DFT results

DD-RSH-CAM gives Pb on Ca's site in CaF2 (space group Fm-3m) a nearest-neighbour Pb–F distance, charge state +2 of 2.14 Å, a Pb displacement from the ideal lattice site, charge state +2 of 0.01 Å, a nearest-neighbour Pb–F distance, charge state 0 of 2.48 Å, a Pb displacement from the ideal lattice site, charge state 0 of 0.01 Å, a nearest-neighbour Pb–F distance, charge state -2 of 2.51 Å and a Pb displacement from the ideal lattice site, charge state -2 of 0.34 Å.
HSE06 gives a Pb substitutional on Mg in rutile MgF2 a nearest-neighbour Pb–F distance, charge state -1 of 2.32 Å, a Pb displacement from the ideal lattice site, charge state -1 of 0.09 Å, a nearest-neighbour Pb–F distance, charge state -2 of 2.44 Å and a Pb displacement from the ideal lattice site, charge state -2 of 0.65 Å.